DFT results

1. VInO2 [R-3m]: r2SCAN+D3(BJ) magnetic moment per atom 0.5 μ_B/atom
2. LiNi2IO6 [R3]: mTASK magnetic moment per atom 0.0 μ_B/atom
3. Sc3TiIn4 [I4/mmm], with the lattice vectors of LuSc3In4: HSE magnetic moment per atom 0.4 μ_B/atom
4. Ce3Tl3Se2STe3 [Cm]: GGA-PBEsol magnetic moment per atom 0.2 μ_B/atom
5. VSTe [P-6m2]: r2SCAN+D3(BJ) magnetic moment per atom 0.4 μ_B/atom
6. AgScMnCl6 [P312]: HSE magnetic moment per atom 0.6 μ_B/atom
7. V3MoO6 [R3]: r²SCAN (remark: doubtful) magnetic moment per atom 0.3 μ_B/atom
8. PdNiF6 [R-3], +0.75% [0001]/[11-20] shear strain: r²SCAN magnetic moment per atom 0.2 μ_B/atom [experimental value: unstrained PdNiF6 (LiSbF6 type, R-3): saturation moment per atom = 0.177 μB (4.2 K, magnetization vs 1/H)]
9. Rb2CrF5 [P4/mmm], (001) in-plane biaxial strain of +3%: HSE magnetic moment per atom 0.0 μ_B/atom
10. La2MnSn [R3m]: GGA-PBEsol (remark: not the ground state) magnetic moment per atom 0.7 μ_B/atom
11. FePdRhGe [F-43m]: GGA-PBEsol magnetic moment per atom 0.8 μ_B/atom
12. theta-MnN [I4/mmm], +1.6% biaxial strain in the (001) plane: GGA-PBEsol magnetic moment per atom 0.0 μ_B/atom
13. Fe6SiGe2 [P-62m]: LDA (VWN) magnetic moment per atom 1.3 μ_B/atom
14. MoF5 [C2/c]: rVV10 magnetic moment per atom 0.2 μ_B/atom
15. Ni2BiPO7 [Cm], on the lattice of Ni2VPO7: PBEsol+U magnetic moment per atom 0.4 μ_B/atom
16. TaRe3S4Se4 [P3m1]: HSE06+D3(BJ) magnetic moment per atom 0.1 μ_B/atom
17. VPt2S6 [C2/m]: r²SCAN (remark: doubtful: the run may have ended in a false, metastable or unconverged electronic or spin state) magnetic moment per atom 0.1 μ_B/atom
18. Cu2MnSiS3Te [Cm]: GGA-PBEsol (remark: not the ground state) magnetic moment per atom 0.6 μ_B/atom
19. Co4Ir2Ni3 [C2/m]: r²SCAN magnetic moment per atom 1.3 μ_B/atom
20. BaMnWO6 [P312], -1% strain applied along the [11-20] axis: PBEsol+U magnetic moment per atom 0.3 μ_B/atom
21. NiTa2O6 [C2/m]: vdW-DF magnetic moment per atom 0.2 μ_B/atom
22. VSSe [P3m1]: rVV10 magnetic moment per atom 0.3 μ_B/atom
23. VMnGa2 [F-43m], with the lattice vectors of VMnAl2: rSCAN (remark: doubtful) magnetic moment per atom 0.1 μ_B/atom
24. MnGaGe [P4/nmm]: r2SCAN+rVV10 magnetic moment per atom 1.0 μ_B/atom [experimental value: saturation moment per atom = 0.553 μB (Cu2Sb type)]
25. D019 MoCo3 [P63/mmc]: PBEsol+SOC magnetic moment per atom 0.2 μ_B/atom
26. ScFePt2 [C2/m]: SCAN+rVV10 magnetic moment per atom 0.7 μ_B/atom
27. TiMnTe4 [P-3m1], 2 GPa: r²SCAN magnetic moment per atom 0.5 μ_B/atom
28. Fe4Co5 [I4/mmm]: GGA-PBEsol magnetic moment per atom 2.0 μ_B/atom
29. CoZrF6 [R-3], 3 GPa: GGA-PBEsol magnetic moment per atom 0.4 μ_B/atom
30. L12 CrNi3 [Pm-3m], +2% [001] uniaxial strain, lateral dimensions fixed: AM05+SOC magnetic moment per atom 0.5 μ_B/atom
31. Rh2Ni3 [Immm], (100) in-plane biaxial strain of -1%: HSE03 magnetic moment per atom 1.1 μ_B/atom
32. FePtNi [I4mm]: AM05 magnetic moment per atom 1.3 μ_B/atom